Calculated properties

When CuAu$_{2}$Pt$_{3}$ (#164) is calculated with HSEsol (remark: without LO-TO splitting), the highest-frequency Γ mode without LO–TO splitting is 243 cm⁻¹. When ZnTe (P6422) (+1.2% biaxial strain in the (11-20) plane) is calculated with r2SCAN, the energy relative to the unstrained structure is 2.427 meV atom⁻¹ and the ⟨σ$_{∥}$⟩ (tension positive) is 1.239 GPa. When Hf3NbN3 (R3m) is calculated with HSEsol, the theoretical energy gap is 0.00 eV. When Mg2ZrS2O2 (Cm) is calculated with WC, the theoretical energy gap is 2.20 eV. We ran PET-OMat-S (machine-learned potential) on GaIn$_{4}$Sb$_{5}$ (#44) and found that its frequency of the lowest Γ-point optical mode (negative values denote imaginary frequencies) is 30.50 cm⁻¹. We ran MACE-MPA-0 (machine-learned potential) on NaCl-type ScSe (biaxially strained by +1% in the (001) plane) and found that its frequency of the lowest Γ-point optical mode (negative values denote imaginary frequencies) is 177.5 cm⁻¹. We ran rVV10 on PbBi2S4 (R-3m) (on the lattice of CaBi2S4) and found that its frequency of the lowest Γ-point optical mode (negative values denote imaginary frequencies) is 34.28 cm⁻¹. When Zn$_{4}$BeSe$_{2}$Te$_{3}$ (#8) (at 3 GPa) is calculated with HSE06, the theoretical energy gap is 2.27 eV.